Computed values

1. Mn4Si3 (manganese silicide) in R-3: r2SCAN heat of formation -0.28 eV atom⁻¹
2. RaBiO3 in I4/m: r2SCAN average volume per atom 17.1 A^3/atom